Computed values

Within DFT-r2SCAN, diffusion of interstitial nitrogen in hexagonal Ti (#194) (remark: this method missed its lab check on diffusivities) is found to have a classical migration barrier in the [001] direction (no zero-point correction) of 2.48 eV and an Em along [001] (with ZPE) of 2.45 eV.

Within PBEsol on rescaled r2SCAN geometries, diffusion of interstitial phosphorus in hexagonal Ru (#194) (remark: not checked against measurements; the small cell strains the interstitial, raising its energy; the small cell strains the saddle, raising its energy) is found to have a classical migration barrier in the [001] direction (no zero-point correction) of 0.95 eV and an activation energy for migration parallel to [001] including r2SCAN zero-point energy of 0.93 eV.

Diffusion of interstitial fluorine in hexagonal TaN (#187) was studied in DFT-r2SCAN (remark: not checked against measurements; a lower path may have been missed), where its classical migration barrier in the [001] direction (no zero-point correction) equals 3.83 eV and its Em along [001] (with ZPE) equals 3.79 eV.

I migration by the interstitial mechanism in CuAl2 (I4/mcm) (on the way I takes a site of Al and pushes that atom out) was studied in r2SCAN+rVV10 on rescaled r2SCAN geometries (remark: not checked against measurements; the small cell strains the interstitial, raising its energy; the small cell strains the saddle, raising its energy; the whole cell distorts at a saddle, so it may depend much on the cell's size), where its classical migration barrier in the [001] direction (no zero-point correction) equals 0.68 eV and its activation energy for migration parallel to [001] including r2SCAN zero-point energy equals 0.66 eV.

Diffusion of interstitial fluorine in hexagonal Pd2Si (#189) was studied in RPBE on rescaled r2SCAN geometries (remark: not checked against measurements), where its classical migration barrier in the [001] direction (no zero-point correction) equals 1.33 eV and its activation energy for migration parallel to [001] including r2SCAN zero-point energy equals 1.33 eV.

Diffusion of interstitial hydrogen in hexagonal MoC (#187) was studied in r2SCAN+rVV10 on rescaled r2SCAN geometries (remark: not checked against measurements; the barrier along one axis is at rougher settings; one hop wasn't confirmed by a DFT saddle, so a barrier may be higher), where its classical migration barrier in the [001] direction (no zero-point correction) equals 0.51 eV and its activation energy for migration parallel to [001] including r2SCAN zero-point energy equals 0.40 eV.

Within PBEsol on rescaled r2SCAN geometries, diffusion of interstitial hydrogen in hexagonal NbN (#187) (remark: not checked against measurements) is found to have a classical migration barrier in the [001] direction (no zero-point correction) of 1.25 eV and an activation energy for migration parallel to [001] including r2SCAN zero-point energy of 1.17 eV.

Diffusion of interstitial oxygen in hexagonal Ti5Si3 (#193) was studied in DFT-r2SCAN (remark: not checked against measurements), where its classical migration barrier in the [001] direction (no zero-point correction) equals 2.58 eV and its Em along [001] (with ZPE) equals 2.58 eV.

Within PBEsol on rescaled r2SCAN geometries, diffusion of interstitial hydrogen in hexagonal Re (#194) (remark: the same calculation in r2SCAN missed its lab check on activation energies) is found to have a classical migration barrier in the [001] direction (no zero-point correction) of 0.53 eV and an activation energy for migration parallel to [001] including r2SCAN zero-point energy of 0.61 eV.

Within DFT-r2SCAN, H migration by the interstitial mechanism in Os (P63/mmc) (remark: this method missed its lab check on activation energies) is found to have a classical migration barrier in the [001] direction (no zero-point correction) of 0.42 eV and an Em along [001] (with ZPE) of 0.49 eV.